Q: What does LDA give for ZrTiAu in I4mm?
A: The θD^el is 294.5 K.

Task: estimate the HSE06+D3(BJ) result for Y₂OS₂ in Cmc2₁.
Answer: θD^el 416.1 K

Q: What does PET-OMAD-S (machine-learned potential) give for B₂NP in Pmc2₁?
A: The θD^el is 1259 K.

Task: estimate the GGA-PBEsol result for ZnSc₂ in Cmcm.
Answer: θD^el 357.1 K

Q: What does GGA-PBEsol give for Be2Zn3Se4Te in R3m?
A: The θD^el is 307.1 K.

Q: What does GGA-PBEsol give for ScIn₂Cu₃O₆ in C2/m?
A: The θD^el is 360.4 K.

Q: What does GGA-PBEsol give for MoVTi₂N₂ in Imm2?
A: The θD^el is 576.0 K.

Q: What does LDA give for PoGa₂Se₄ in I4/m?
A: The θD^el is 209.4 K.

Task: estimate the GGA-PBEsol result for GaInSe₃ in Cc.
Answer: θD^el 195.2 K

Q: What does GGA-PBEsol give for RhRuZrZn in F-43m?
A: The θD^el is 367.7 K.

Q: What does GGA-PBEsol give for ordered CaSe₀.₈Te₀.₂ in I4/m?
A: The θD^el is 312.8 K.

Q: What does r²SCAN give for CrMgSr₂O₆ in I4/m?
A: The θD^el is 575.1 K.

Q: What does HSE06 give for AuNa₃C₄N₄ in R3c?
A: The θD^el is 168.6 K.

Q: What does GGA-PBEsol give for GaB₃P₃Sb in Cm?
A: The θD^el is 624.6 K.

Task: estimate the GGA-PBEsol result for SnSi11 in Pmm2.
Answer: θD^el 527.0 K

Q: What does GGA-PBEsol give for Ti₂NAs in R3m?
A: The θD^el is 643.4 K.

Task: estimate the PBE0 result for Zr₃Cd₂O₈ in C2/m.
Answer: θD^el 352.6 K

Task: estimate the HISS result for ordered BaGa₂Te₁.₅Se₂.₅ in Pm.
Answer: θD^el 187.1 K

Q: What does LDA+U give for CsNaCdS2 in I-4m2?
A: The θD^el is 213.6 K.

Q: What does MACE-MPA-0 (machine-learned potential) give for Ni₃Mo in P6₃/mmc?
A: The θD^el is 443.9 K.

Task: estimate the MACE-MPA-0 (machine-learned potential) result for Ir₂AsPO₈ in Imm2.
Answer: θD^el 374.9 K

Q: What does GGA-PBEsol give for Ga₂MgSe₄ in Cmcm?
A: The θD^el is 238.0 K.

Q: What does GGA-PBEsol give for GaPt₂Mg in I4/mmm?
A: The θD^el is 289.5 K.

Task: estimate the GGA-PBEsol result for Sn₃CoRe₂ in Cmmm.
Answer: θD^el 306.8 K

Q: What does GGA-PBEsol give for CuAuMg₂ in P4/mmm?
A: The θD^el is 274.1 K.

Q: What does PET-OMat-S (machine-learned potential) give for AlGaInP₃ in Pmm2?
A: The θD^el is 388.0 K.

Task: estimate the GGA-PBEsol result for InZnPS in R3m.
Answer: θD^el 310.4 K

Task: estimate the PET-OMAD-S (machine-learned potential) result for ordered In₀.₂₅Al₀.₇₅P₀.₇₅As₀.₂₅ in Pmm2.
Answer: θD^el 384.7 K

Task: estimate the r²SCAN result for Pd₃Ba₂ in Immm.
Answer: θD^el 178.8 K

Q: What does GGA-PBEsol give for Pb6S5Se in C2/m?
A: The θD^el is 226.1 K.

Q: What does GGA-PBEsol give for ordered PdIn₀.₅Ga₀.₅ in Fm-3m?
A: The θD^el is 181.5 K.

Task: estimate the HSE12s result for GaCd₂CuSe₄ in I-4.
Answer: θD^el 229.4 K